- Sr₂Mg₃O₅ [Immm, No. 71], -0.8% uniaxial strain along [001]: rigid-ion Morse (force field) lowest ω_opt(Γ) (< 0 if imaginary) 57.08 cm^-1
- Cu₂Al₂SO₃ [Cm, No. 8]: PBEsol lowest ω_opt(Γ) (< 0 if imaginary) 82.42 cm^-1
- Sc₂IrCu [Fm3̄m, No. 225], +0.8% biaxial strain in the (110) plane: PBEsol lowest ω_opt(Γ) (< 0 if imaginary) 97.89 cm^-1
- ordered In₀.₂Al₀.₈As₀.₈P₀.₂ [R3m, No. 160]: r2SCAN lowest ω_opt(Γ) (< 0 if imaginary) 43.21 cm^-1, directionally averaged lattice thermal conductivity κ_L at 300 K 24.41 W/(m·K), lattice thermal conductivity perpendicular to the c axis at 300 K 31.30 W/(m·K), average lattice thermal conductivity of the isotopically pure crystal at 300 K 24.43 W/(m·K)
- Ca₂PtSe [P4/mmm, No. 123]: PBEsol lowest ω_opt(Γ) (< 0 if imaginary) 40.88 cm^-1
- ordered ZnS₀.₂Se₀.₈ [I4̄m2, No. 119]: PBEsol lowest ω_opt(Γ) (< 0 if imaginary) 53.28 cm^-1, ⟨ε_∞⟩ 7.142, directionally averaged lattice thermal conductivity κ_L at 300 K 14.48 W/(m·K), lattice thermal conductivity perpendicular to the c axis at 300 K 16.05 W/(m·K), average lattice thermal conductivity of the isotopically pure crystal at 300 K 15.05 W/(m·K), directionally averaged long-wavelength refractive index 2.672
- AgZnSbO₄ [I4̄, No. 82]: PBEsol lowest ω_opt(Γ) (< 0 if imaginary) 42.15 cm^-1
- sodium triniobate [C2/c, No. 15]: MACE-MPA-0 (machine-learned potential) lowest ω_opt(Γ) (< 0 if imaginary) 65.57 cm^-1
- FrScO₂ [I4̄2d, No. 122]: r2SCAN lowest ω_opt(Γ) (< 0 if imaginary) 37.72 cm^-1, ⟨ε_∞⟩ 3.433, directionally averaged long-wavelength refractive index 1.853, optical birefringence (extraordinary minus ordinary) -0.021
- Au4AgSn3 [Pmm2], +1% uniaxial strain along [001]: PET-OMat-S (machine-learned potential) lowest ω_opt(Γ) (< 0 if imaginary) 22.95 cm^-1
- dimolybdenum nitride [P3̄1m, No. 162], on the lattice of V2N: r2SCAN lowest ω_opt(Γ) (< 0 if imaginary) 145.6 cm^-1
- BeMgSi₂As₄ [I4̄2m, No. 121]: BEEF-vdW lowest ω_opt(Γ) (< 0 if imaginary) 91.96 cm^-1